Calculations on the reaction Zn* + BF3(g) → [1 B in Zn's place, with 1 F adsorbed]* + ZnF2(g) at a top Zn atom (originally bonded to 3 O) on pristine wurtzite ZnO(10-10) (1.34 nm² supercell) with RPBE//r²SCAN+rVV10 (remark: not checked against measurements) yield a reaction energy of the conversion of 0.30 eV.
With RPBE//r²SCAN+rVV10, we obtain for the reaction In* + Al(C2H5)3(g) → [1 Al in In's place]* + In(C2H5)3(g) at a top In atom (originally bonded to 5 O) on clean In2O3(111), bixbyite (D5_3) structure (1.78 nm² supercell) (remark: not checked against measurements) a reaction energy of the conversion of -1.84 eV.
Calculations on the reaction Zr* + 2 BCl3(g) → [2 B in Zr's place, with 2 Cl adsorbed]* + ZrCl4(g) at a top Zr atom (originally bonded to 6 O) on clean (-111)-oriented slab of monoclinic ZrO2 (1.33 nm² supercell) with r²SCAN+rVV10 (remark: not checked against measurements) yield a reaction energy of the conversion of -4.92 eV.
Calculations on the reaction Hf* + TaF5(g) → [1 Ta in Hf's place, with 1 F adsorbed]* + HfF4(g) at a top Hf atom (originally bonded to 6 O) on bare monoclinic HfO2(-111) (1.31 nm² cell) with r²SCAN+rVV10 (remark: not checked against measurements) yield a reaction energy of the conversion of -0.62 eV.
Calculations on the reaction La* + AlCl3(g) → [1 Al in La's place]* + LaCl3(g) at a top La atom (originally bonded to 6 O) on hexagonal La2O3(0001) with no adsorbed species (1.20 nm² supercell) with rev-vdW-DF2//r²SCAN+rVV10 (remark: not checked against measurements) yield a reaction energy of the conversion of 0.87 eV.
Calculations on the reaction Al* + SiCl4(g) → [1 Si in Al's place, with 1 Cl adsorbed]* + AlCl3(g) at a top Al atom (originally bonded to 3 O) on clean (0001) facet of α-Al2O3 (1.37 nm² supercell) with r²SCAN+rVV10 (remark: not checked against measurements) yield a reaction energy of the conversion of -1.77 eV.
With r²SCAN+rVV10, we obtain for the reaction Sn* + WF6(g) → [1 W in Sn's place, with 2 F adsorbed]* + SnF4(g) at a top Sn atom (originally bonded to 5 O) on bare rutile SnO2(110) (1.29 nm² cell) (remark: not checked against measurements; sensitive to the slab's thickness) a reaction energy of the conversion of 1.17 eV.
Calculations on the reaction Ga* + TiF4(g) → [1 Ti in Ga's place, with 1 F adsorbed]* + GaF3(g) at a top Ga atom (originally bonded to 3 O) on bare beta-Ga2O3(010) (1.37 nm² supercell) with rev-vdW-DF2//r²SCAN+rVV10 (remark: not checked against measurements; the surface is metastable, as it has a lower form) yield a reaction energy of the conversion of 0.17 eV.